Calculations on Cr on Ga's site in wurtzite GaN (P63mc) (charge +1, spin 1, about C3v symmetry, nucleus: Ga with 4 N at 1.93 to 2.00 Å, 3.18 Å from the atom with the most spin, mean of 3 alike) with hybrid DFT (HSE06) yield a ⁶⁹Ga quadrupole coupling constant of 17.8 MHz, a η of 0.06, a ∫(ρ↑ − ρ↓) dV over the atom's Voronoi cell of 0.006 electrons, a s contribution to the site's PAW-sphere spin magnetisation of 0.003 electrons and a PAW-sphere p spin population of the atom of 0.005 electrons.